Computed values

crystal	case	method	remark	result
a free-standing (101) film of 8 cation layers cut from monoclinic (P21/c) ZrO2	with 2 H2O taken up on each face per 42 Å² cell	r²SCAN+rVV10	not checked against measurements	effective coordination number in cation layer 1 from the surface, averaged over both faces 5.8; effective coordination number in cation layer 2 from the surface, averaged over both faces 6.6; effective coordination number in cation layer 3 from the surface, averaged over both faces 6.6; effective coordination number in cation layer 4 from the surface, averaged over both faces 6.7
vacuum-separated Hf0.5Zr0.5O2 (011) slab containing 8 cation layers and constructed from the monoclinic structure (space group P21/c)	3 HCl adsorbed on each side of the slab per 38 Å² cell, alternating Hf and Zr cation planes	r²SCAN+rVV10	not checked against measurements; some molecules are loosely bound and turn easily; sensitive to the arrangement of H	effective coordination number (ECoN) of cation layer 1 from the higher-vacuum-level surface 6.0; effective coordination number (ECoN) of cation layer 2 from the higher-vacuum-level surface 6.7; effective coordination number (ECoN) of cation layer 3 from the higher-vacuum-level surface 6.7; effective coordination number (ECoN) of cation layer 4 from the higher-vacuum-level surface 6.7; effective coordination number (ECoN) of cation layer 5 from the higher-vacuum-level surface 6.7; effective coordination number (ECoN) of cation layer 6 from the higher-vacuum-level surface 6.6